Computed values

We ran r²SCAN on B substituting for O in Ti6CO2 [P-31m] (1 in 6) and found that its energy of substitution is 5.03 eV. When Pd substituting for Co in CaCo2BP [I4mm] (1 in 10) is calculated with AM05 (remark: doubtful: it includes the strain energy of another functional's geometry), the energy of substitution is 0.69 eV. We ran PBEsol on Pd at the Ga position (Pd<sub>Ga</sub>) in MAX-phase Mo<sub>2</sub>GaC (1 out of 8) and found that its energy of substitution is 0.52 eV. We ran r²SCAN on Sn at the Ga position (Sn<sub>Ga</sub>) (site 1 of 2) in SrGa<sub>4</sub>O<sub>7</sub> [#15] (1 out of 8) and found that its energy of substitution is 2.64 eV. We ran PET-OMat-S (machine-learned potential) on Si substituting for Ga in Pt2Ga2Al [P-3m1] (1 in 18) and found that its energy of substitution is 0.34 eV. We ran r²SCAN on Ti substituting for Pu in PuPt2 [Fd-3m] (1 in 8) and found that its energy of substitution is 0.75 eV. We ran r²SCAN+SOC on I substituting for Se (site 3 of 4) in a sheet of PtSSe (1 in 12) (remark: doubtful: it includes the strain energy of another functional's geometry) and found that its energy of substitution is 1.16 eV. When N substituting for O (site 8 of 9) in Al2O3 [Pm] (1 in 18) is calculated with LDA (remark: doubtful: it includes the strain energy of another functional's geometry), the energy of substitution is 5.36 eV. We ran HSE06 on Hf substituting for Ca (site 2 of 3) in Sr3Ca5 [Cmmm] (1 in 20) (remark: doubtful: it includes the strain energy of another functional's geometry) and found that its energy of substitution is 2.78 eV. When Cl at the I position (Cl<sub>I</sub>) (next to 1 Ge) in K<sub>2</sub>HgGeI<sub>6</sub> [#146] (1 out of 24) is calculated with PBEsol (remark: doubtful: it relaxed to a cell whose proportions differ from the given one's by over 8%), the energy of substitution is -0.61 eV. We ran HSE06 on Se at the C position (Se<sub>C</sub>) (next to 4 Mo and 2 W) in WMoC<sub>2</sub> [#44] (1 out of 16) and found that its energy of substitution is 2.83 eV. When Ag substituting for Mg in Ba2MgAl2As4 [P-1] (1 in 4) is calculated with optB88-vdW (remark: doubtful: it includes the strain energy of another functional's geometry), the energy of substitution is 1.65 eV. We ran SevenNet-0 (machine-learned potential) on In at the Sn position (In<sub>Sn</sub>) (next to 2 Ge and 2 Sn) in SnGe<sub>3</sub> [#2] (1 out of 8) and found that its energy of substitution is 0.14 eV. We ran PBEsol on La at the Mg position (La<sub>Mg</sub>) (site 1 of 2) in MgCd<sub>2</sub>ZnO<sub>4</sub> [#8] (1 out of 4) (remark: doubtful: it relaxed to a cell whose proportions differ from the given one's by over 8%) and found that its energy of substitution is -1.71 eV. When Ca at the Na position (Ca<sub>Na</sub>) in NaLaOsH<sub>6</sub> [#216] (1 out of 8) is calculated with MACE-MPA-0 (machine-learned potential), the energy of substitution is -0.88 eV. When Fe at the In position (Fe<sub>In</sub>) (next to 4 Sb) in In<sub>5</sub>P<sub>2</sub>AsSb<sub>2</sub> [#22] (1 out of 15) is calculated with r²SCAN, the energy of substitution is 1.42 eV. We ran PBEsol on Sc at the Ta position (Sc<sub>Ta</sub>) in Ta<sub>3</sub>Ni [#223] (1 out of 24) and found that its energy of substitution is 0.08 eV. When Hf substituting for Zr (site 1 of 4) in Zr5Ti3N8 [Cmm2] (1 in 10) is calculated with optPBE-vdW (remark: doubtful: it includes the strain energy of another functional's geometry), the energy of substitution is -0.14 eV. When Au at the Li position (Au<sub>Li</sub>) in LiPd<sub>2</sub> [#227] (1 out of 8) is calculated with MS-PBEl (remark: doubtful: it includes the strain energy of another functional's geometry), the energy of substitution is 1.11 eV. We ran optPBE-vdW on Si at the As position (Si<sub>As</sub>) (site 1 of 2) in In<sub>4</sub>P<sub>3</sub>As [#156] (1 out of 6) (remark: doubtful: it includes the strain energy of another functional's geometry) and found that its energy of substitution is 1.40 eV. We ran r²SCAN on Si at the Al position (Si<sub>Al</sub>) (site 1 of 2) in InGa<sub>5</sub>Al<sub>2</sub>As<sub>8</sub> [#160] (1 out of 6) (remark: doubtful) and found that its energy of substitution is 2.12 eV. When Cu substituting for Pd (5-fold site) in MgPd4Sn2 [R-3m] (1 in 16) is calculated with PBEsol, the energy of substitution is 0.96 eV. When Cd at the Si position (Cd<sub>Si</sub>) in MnP-type PtSi (1 out of 16) is calculated with PBEsol, the energy of substitution is 0.53 eV. When Zn at the Ni position (Zn<sub>Ni</sub>) in Ca<sub>4</sub>Ni [#166] (1 out of 7) is calculated with r²SCAN+rVV10, the energy of substitution is -0.10 eV.